Calculated properties

We ran LC-ωPBE on a •Si≡Si_2O centre near the interface of Si(001)/SiO2/Al:HfO2 (0.4 Å into the Si from interface 4, the lower (001) face of Si against SiO2, total charge 0, reaction: Si• + H2 → Si-H + H) (remark: one path at one site in one model; the released atom ends up bonded, not free; an end point may not be fully relaxed; the path dips below its start; the reactants have a lower arrangement; the same calculation in HSE06 missed its lab check) and found that its energy of the initial state relative to the neutral dangling bond alone and H2 in the gas is 0.25 eV. We ran hybrid DFT (HSE06) on a dangling bond on an N atom bonded to two Si, near Si3N4/polar-GaN interfaces (3.3 Å into the amorphous Si3N4 from interface 1, the Ga face, (0001), of GaN against Si3N4, total charge 0, reaction: N• + H2 → N-H + H) (remark: one path at one site in one model; not checked against measurements) and found that its energy of the initial state relative to the neutral dangling bond alone and H2 in the gas is 0.51 eV, its energy of the transition state relative to the neutral dangling bond alone and H2 in the gas is 0.74 eV, its energy of the final state relative to the neutral dangling bond alone and H2 in the gas is -0.06 eV and its reaction energy from separated reactants to separated products is -0.25 eV. When threefold-coordinated C with one dangling bond and three C neighbours, near the SiO2/diamond(111) interface (0.7 Å into the diamond from interface 2, total charge 0, reaction: C• + H2 → C-H + H) is calculated with RPBE (remark: one path at one site in one model; not checked against measurements), the energy of the initial state relative to the neutral dangling bond alone and H2 in the gas is 0.47 eV, the energy of the transition state relative to the neutral dangling bond alone and H2 in the gas is 0.93 eV, the energy of the final state relative to the neutral dangling bond alone and H2 in the gas is 0.57 eV and the reaction energy from separated reactants to separated products is 0.29 eV.